{"compound": "amorphous 4:2:3 indium-gallium-zinc oxide", "system": "In atom (neighbours O at 2.10, 2.19, 2.28, 2.32 and 2.42 Å; H at 1.77 Å; nearest metal Ga at 3.10 Å; 1.77 Å from the defect) at interstitial H (charge -1; as H on metal; nearest metals In at 1.8 Å, In at 2.2 Å, Zn at 2.4 Å, In at 2.5 Å and In at 3.1 Å)", "method": "LAK on r²SCAN geometries", "remark": "such values missed their lab check, which had only other elements; a learned potential made the glass; usually not the lowest form at this charge", "¹¹⁵In nuclear quadrupole coupling constant (C_Q) [MHz]": -389, "asymmetry ηQ of the quadrupole coupling tensor": 0.26}
{"compound": "non-crystalline In-Zn oxide of metal composition In:Zn = 1:1", "system": "In atom (bonded to 6 O at 2.10 to 2.26 Å), defect-free, melt-quenched sample 4", "method": "r2SCAN", "remark": "such values missed their lab check, which had only other elements; a learned potential made the glass", "¹¹⁵In nuclear quadrupole coupling constant (C_Q) [MHz]": 137, "asymmetry ηQ of the quadrupole coupling tensor": 0.49}
{"compound": "non-crystalline In-Zn oxide of metal composition In:Zn = 5:1", "system": "In atom (bonded to 6 O at 2.07 to 2.27 Å), defect-free, melt-quenched sample 2", "method": "r2SCAN", "remark": "such values missed their lab check, which had only other elements; a learned potential made the glass", "¹¹⁵In nuclear quadrupole coupling constant (C_Q) [MHz]": -209, "asymmetry ηQ of the quadrupole coupling tensor": 0.72}
{"compound": "amorphous 1:2:1 indium-gallium-zinc oxide", "system": "In atom (bonded to 6 O; 3.52 Å from the defect) at an O vacancy holding one H (charge -1; as H on metal; the missing O was bonded to 1 In, 1 Ga and 1 Zn; nearest metals In at 2.0 Å, Zn at 2.1 Å, Ga at 2.6 Å, Ga at 3.2 Å and Zn at 3.5 Å)", "method": "LAK on r²SCAN geometries", "remark": "such values missed their lab check, which had only other elements; a learned potential made the glass; metals trap two of the electrons, and in HSE06 such forms are almost never as stable as charge +1; includes a lasting rearrangement of the glass; the sign means little, as η is near 1", "¹¹⁵In nuclear quadrupole coupling constant (C_Q) [MHz]": -138}
{"compound": "InGaZnO4 in the amorphous phase", "system": "In atom (bonded to 5 O; 3.89 Å from the defect) at an O vacancy holding two H (charge +2; as one H on metal and a hydroxyl; the missing O was bonded to 1 Ga and 3 Zn; nearest metals Zn at 1.8 Å, Zn at 1.9 Å, Zn at 2.7 Å, Ga at 3.1 Å and In at 3.4 Å)", "method": "r2SCAN", "remark": "such values missed their lab check, which had only other elements; a learned potential made the glass", "¹¹⁵In nuclear quadrupole coupling constant (C_Q) [MHz]": 250, "asymmetry ηQ of the quadrupole coupling tensor": 0.30}
{"compound": "amorphous 5:1:6 indium-gallium-zinc oxide", "system": "In atom (bonded to 5 O at 2.08 to 2.28 Å), defect-free, melt-quenched sample 3", "method": "LAK on r²SCAN geometries", "remark": "such values missed their lab check, which had only other elements; a learned potential made the glass", "¹¹⁵In nuclear quadrupole coupling constant (C_Q) [MHz]": -266}
{"compound": "amorphous 1:1:2 indium-gallium-zinc oxide", "system": "In atom (bonded to 5 O; 3.83 Å from the defect) at an O vacancy holding two H (charge +2; as one H on metal and a hydroxyl; the missing O was bonded to 3 In and 1 Zn; nearest metals Zn at 1.9 Å, In at 2.0 Å, In at 2.3 Å, In at 2.9 Å and Zn at 3.7 Å)", "method": "LAK on r²SCAN geometries", "remark": "such values missed their lab check, which had only other elements; a learned potential made the glass", "¹¹⁵In nuclear quadrupole coupling constant (C_Q) [MHz]": 177}
{"compound": "amorphous In-Ga-Zn oxide (In:Ga:Zn = 2:3:1)", "system": "In atom (bonded to 6 O at 2.04 to 2.33 Å), defect-free, quenched sample 1", "method": "r2SCAN", "remark": "such values missed their lab check, which had only other elements; a learned potential made the glass; the sign means little, as η is near 1", "¹¹⁵In nuclear quadrupole coupling constant (C_Q) [MHz]": -163, "asymmetry ηQ of the quadrupole coupling tensor": 0.96}